At the DFT-r2SCAN level, NbRuB(001) (Pmma, #51) shows a surface formation energy of 3.1 J/m².

At the DFT-r2SCAN level, C36 MgNi₂(101̄0) (P6₃/mmc, #194) shows a surface formation energy of 1.8 J/m².